Calculated properties

[GGA-PBEsol] ordered Sn0.25Ge0.5Si0.25 (Pmm2, No. 25): DOS near EF (about ±0.4 eV) = 0.063 states/eV per atom, frequency of the highest optical mode at Γ in the computed cell = 356.7 cm-1
[r2SCAN+rVV10] Co2SbAsO2 (P2_1, No. 4): calculated Eg^dir = 1.112 eV
[MACE-MPA-0 (machine-learned potential)] TaNb5S6 (P-31m, No. 162), (0001) plane strained biaxially by +3%: cell volume per atom = 16.2 A^3/atom
[BEEF-vdW] ZrTi2ZnIn2 (I4/mmm): cell volume per atom = 19.2 A^3/atom